We ran r2SCAN on a (010)-oriented Pd5Au2Zn2 surface (space group C2/m, No. 12) (4.0 Å thick) and found that its nearest-neighbor distance averaged over all atoms is 2.603 Å, its film thickness (nucleus to nucleus) is 2.317 Å and its smallest interatomic separation is 2.543 Å.

When K2SrCdBi2 (space group P-4m2, No. 115) is calculated with r2SCAN, the θD^el is 142.2 K.

We ran HSE06 on a slab model of the (001) surface of Au2Ag8Zn (around 12 Å in thickness, indices relative to the ordered structure's axes, outermost Ag exchanged for Cd) and found that its near-Fermi-level density of states (DOS, window half-width ≈ 0.2 eV) is 0.249 states/eV per atom.

We ran r2SCAN on Hf3MnN (space group Cmcm, No. 63) and found that its V/N is 16 Å3/atom.

When a (110)-oriented AuAg5 surface (space group P4/mmm, No. 123) (8.1 Å thick) is calculated with r2SCAN (remark: doubtful), the near-Fermi-level density of states (DOS, window half-width ≈ 0.2 eV) is 0.307 states/eV per atom.

When W substituting for Mo in MoPd6Zn (space group P4/mmm) (1 in 4) is calculated with r2SCAN, the near-Fermi-level density of states (DOS, window half-width ≈ 0.4 eV) is 0.537 states/eV per atom.

We ran SevenNet-l3i5 (machine-learned potential) on Sr3Pd4Bi2Sb2 (space group P-3m1, No. 164) and found that its ΔEf is -0.7 eV atom⁻¹.

When the (10-10) surface of Ta2NbP3 (space group R32) (8.2 Å film) is calculated with r2SCAN, the nearest-neighbor distance averaged over all atoms is 2.484 Å, the film thickness (nucleus to nucleus) is 6.808 Å and the smallest interatomic separation is 2.445 Å.

When Hg4SeS3 (space group Pm) is calculated with HSE06+D3(BJ) (remark: doubtful: it includes the strain energy of another functional's geometry), the ΔEf is -0.3 eV atom⁻¹.

We ran PBEsol on ordered Mg0.8Zn0.2In (space group P-1, No. 2) (remark: doubtful) and found that its near-Fermi-level density of states (DOS, window half-width ≈ 0.2 eV) is 0.367 states/eV per atom.

We ran SevenNet-l3i5 (machine-learned potential) on Cs2NaTiF6 (space group Fm-3m) and found that its ΔEf is -3.1 eV atom⁻¹.

When a neutral Mo vacancy in MoCo3 (space group I4/mmm) (32-atom cell) is calculated with SOGGA, the near-Fermi-level density of states (DOS, window half-width ≈ 0.4 eV) is 1.246 states/eV per atom, the DOS spin polarization near EF is -28.45 %, the cell spin magnetic moment is 18.93 Bohr magnetons and the maximum spin magnetic moment on a single atom is 1.317 Bohr magnetons.